At the GGA-PBEsol level, the band of the antisymmetric C-H stretch of CH3 bonded to Si (4 modes per cell) at the reacting site after the step O-H* + SiMe3Cl → O-SiMe2Cl* + CH4 on low-cristobalite SiO2(101) (single-silanol coverage: 4.9 nm⁻²) (1.6 nm² cell) (remark: such values missed their lab check in r2SCAN+rVV10; the product may have lower forms) shows an intensity-weighted centroid of the harmonic frequencies of 3046 cm^-1.
According to transition-state theory on rev-vdW-DF2//r²SCAN+rVV10 (no better than guessing on published processes), the initial uptake of bis(ethylcyclopentadienyl)ruthenium after the inhibitor benzaldehyde (100 Pa; a full layer wherever it stays) on clean Ru(0001) vs. SiOCH modelled as methylated a-SiO2 with 2.8 Si-CH3/nm² and 1.4 OH/nm² (precursor at 10 Pa) (remark: this method missed its lab check on sticking probabilities; first steps on ideal surfaces, not a film's selectivity; one patch of a glass that a learned potential made; the limits are for a further step that takes 1 s or no time; the slab may have a lower form; this approach missed its lab check on selectivity; uptake on Ru(0001) is rough; uptake on SiOCH is rough) has a lower bound on log10(r_uptake on Ru(0001) / r_uptake on SiOCH) at 150 °C of 1.3 and an upper bound of log_10(r_Ru(0001)/r_SiOCH), r = uptake rate, at 150 °C of 4.2.
At the HSE06 on r²SCAN geometries level, an O atom (of a hydroxyl; neighbours Ga at 1.87 Å (which has 4 O), In at 2.22 Å (6 O); H at 0.980 Å; 0.98 Å from the defect) at interstitial H (charge +1; as a hydroxyl; nearest metals Ga at 2.4 Å, In at 2.7 Å, Ga at 2.8 Å, Zn at 2.9 Å and Ga at 2.9 Å) in amorphous InGaZnO4 with a low mass density of 5.53 g cm⁻³ (remark: such values missed their lab check; a learned potential made the glass) shows a NQCC C_Q for ¹⁷O of -5.85 MHz and an EFG asymmetry parameter η of 0.67.
At the r²SCAN level, half-Heusler SnCuMg (remark: not checked against measurements) shows a percentage Sn p character of the projected density of states at the Fermi level of 68 %.
According to r²SCAN+rVV10, Al/Sb-substituted TiO2 with the α-PbO2 crystal structure (4 Ti-site Al and 4 Ti-site Sb per 8 f.u.) (lowest arrangement found, stress-free) (remark: this method missed its lab check; these methods wrongly put other TiO2 phases below rutile; the α-PbO2-type cell's phonons weren't tested) has a relative phase energy E − E(rutile) of 11.6 meV per formula unit.
At the HSE06 on r²SCAN geometries level, a Ga atom (bonded to 4 O at 1.80 to 1.95 Å) in amorphous 3:1:2 indium-gallium-zinc oxide (defect-free, quenched sample 7) (remark: such values missed their lab check; a learned potential made the glass) shows a ⁷¹Ga C_Q of 23.4 MHz.
According to r²SCAN+rVV10, polar orthorhombic (Pca21) HfO2 with Gd on 6.25% of the cation sites and compensating vacancies on 1.56% of the O sites ((001) film at -2% biaxial strain, one quasi-random Hf30Gd2O63 cell) has a mean Born effective charge on Gd atoms of 4.06 e, a mean Born effective charge on Hf atoms of 5.18 e and a mean Born effective charge on O atoms of -2.60 e.
At the transition-state theory on r²SCAN-D4//PBE0-D3(BJ) level, the gas-phase reaction BiH2(OiPr) → BiH2(OH) + propene (remark: not checked against measurements) shows a decadic logarithm of k∞ in s⁻¹ at a temperature of 200 °C of -10.9, a decadic logarithm of k∞ in s⁻¹ at a temperature of 300 °C of -6.6 and a decadic logarithm of k∞ in s⁻¹ at a temperature of 400 °C of -3.5.
At the PBE0-D3(BJ)/SMD//B3LYP-D4 level, strained SiO2 etching by OH⁻(aq) (ring cluster SiF2O(SiH2O), Si-O bond broken at SiF2-O) (3 further explicit waters, etchant at 1 mol/L, associative path) (remark: this method missed its lab check) shows a ΔG(separated reactants → reactant complex) at 25 °C of 37.0 kJ mol⁻¹, a Gibbs free energy of the intermediate (adduct) relative to the separated reactants at 25 °C of -114.6 kJ mol⁻¹, a G(TS2) − G(separated reactants) for the Si–O bond-breaking step at 25 °C of -108.9 kJ mol⁻¹ and a relative Gibbs energy of the post-reaction complex (25 °C, separated reactants as zero) of -168.3 kJ mol⁻¹.
At the r²SCAN+rVV10 level, an α-In2Se3-type monolayer of Ga2Se3 (at +2% biaxial strain, uniform polarization reversal at fixed lattice, starting with the fourfold metal below and sixfold above, s is the path length over all atoms) (remark: not checked against measurements) shows an energy relative to the start at s = 2.04 Å of -0.4 meV per 5-atom cell and an energy relative to the start at s = 2.33 Å of -3.1 meV per 5-atom cell.
According to scalar-relativistic CCSD(T), an isolated neutral Fe–Br atom pair (lowest electronic state found, head-on collision, by centre-of-mass energy) (remark: not checked against measurements; less sure, as one determinant describes the pair poorly) has a r_min at 1 eV of 1.726 Å and a r_min at 3 eV of 1.642 Å.
At the scalar-relativistic CCSD(T) level, an isolated pair of neutral Na and Pd atoms (lowest electronic state found, classical scattering by the repulsive part of the potential, by centre-of-mass energy) (remark: not checked against measurements) shows a momentum-transport cross section for collisions at 100 eV of 3.41 Å².
According to r²SCAN+rVV10, initially clean m-HfO2(-111) after O → 2 Br exchange at 5.3 O sites per nm² (1.31 nm² cell) (remark: a rebuilt layer, which a real surface needn't reach) has a back bonds broken per computational cell of 4.
According to ωB97M-V//ωB97X-D3(BJ), the gas-phase dissociation SnMe2(SiH3)⁺ → SnMe2 + SiH3⁺ (remark: not checked against measurements) has an energy of dissociation at 0 K of 3.22 eV.
At the LDA on r²SCAN+rVV10 geometries level, the 4-cation-layer unsupported (101) slab of anatase TiO2 (space group I41/amd) (2×1 cell, with 2 × (O added as a peroxide) on each face per 39 Å² cell) (remark: not checked against measurements) shows a specific surface energy (mean of both faces, relative to the crystal and free O2 at 0 K) of 0.89 J/m^2, a surface peroxide formation energy E_f per extra O atom (bare slab reference, O2 reservoir, negative if favorable) of 0.134 eV and a magnitude of the vacuum-level offset between the two faces of 0.01 eV.
According to PBE0-D3(BJ)//ωB97X-D3(BJ), the gas-phase dissociative ionization e⁻ + VMe2 → VMe⁺ + CH3 + 2 e⁻ (remark: not checked against measurements; a structure keeps a stray imaginary mode) has a thermochemical reaction threshold ΔE(0 K) of 9.18 eV.
At the GGA-PBEsol level, orthorhombic CoLuC2 (Amm2, No. 38) (r2SCAN structure, axes a < b < c) shows a v_F (Fermi-surface average) of 2.90 ×10⁵ m/s.
At the HSE06 on r²SCAN geometries level, a Zn atom (bonded to 4 O; 2.42 Å from the defect) at interstitial H (charge -1; as a hydroxyl; nearest metals Zn at 2.2 Å, Zn at 2.4 Å, Zn at 2.4 Å, Ga at 2.6 Å and In at 2.9 Å) in amorphous 1:1:4 indium-gallium-zinc oxide (remark: such values missed their lab check; a learned potential made the glass; it may ionize in a larger cell; metals trap two of the electrons, and in HSE06 such forms are almost never as stable as charge +1) shows a ⁶⁷Zn quadrupolar coupling constant C_Q of 10.3 MHz.
According to r²SCAN+rVV10, 1T-ZrS2 monolayer, free-standing, with one top-side S point vacancy and one Rh atom (at the transition state for passing through) (remark: the spin state depends on the k-mesh) has a m_Hirshfeld(Rh) of 0.07 μB and a total magnetic moment of 1 μB.
At the GGA-PBEsol level, antipolar orthorhombic (Pbca) Hf0.5Zr0.5O2 with Ni on 9.38% of the cation sites and compensating vacancies on 4.69% of the O sites (stress-free, one quasi-random Zr15Hf14Ni3O61 cell) (remark: not checked against measurements; a structure wasn't relaxed in its final electronic state; an electronic state is unsure) shows a relative energy with respect to the ferroelectric Pca2_1 phase of -21.2 meV per formula unit.
At the r²SCAN level, Na interstitial in a-MgSiO3 (charge +1, mean over cells) (remark: a learned potential made the glass) shows a Bader charge of sodium (Na) at the beginning of the diffusion hop of 0.90 e, a net spin moment at the initial site of the migration path of 0 μB, a closest-atom distance from Na at the starting site for migration of 2.25 Å and an E_strain of the glass (initial state of migration) of 0.40 eV.
At the RPBE//rev-vdW-DF2 level, atomic Cl adlayer on Mo(321) (1.11 nm² cell) shows an E_f per adsorbate at 0.9 nm⁻² (average, referenced to Cl2(g)) of -2.98 eV, an E_f per adsorbate at 3.6 nm⁻² (average, referenced to Cl2(g)) of -2.84 eV, an E_f per adsorbate at 5.4 nm⁻² (average, referenced to Cl2(g)) of -2.65 eV, an E_f per adsorbate at 7.2 nm⁻² (average, referenced to Cl2(g)) of -2.51 eV, an E_f per adsorbate at 9.0 nm⁻² (average, referenced to Cl2(g)) of -2.28 eV and an E_f per adsorbate at 10.8 nm⁻² (average, referenced to Cl2(g)) of -2.10 eV.
According to scalar-relativistic LDA, an isolated pair of neutral C and Mo atoms (lowest electronic state found, relative to the separate atoms) (remark: not checked against measurements) has an interatomic potential energy U(r) at r = 1.5 Å of -5.976 eV.
According to HSE, Ge at the N position in GaN (net spin 2 μB at charge +3 and 3 μB at charge +2) (remark: one charge is never the lowest (negative U); the same atoms are lower as another defect; the spin is unsure; a lower electronic state was found; such energies were too low in their lab check) has a vertical emission energy for recombination of a conduction band electron with the defect in charge state +3 of 0.57 eV and an E_abs for hole photoemission to the valence band from q = +3 (vertical) of 2.64 eV.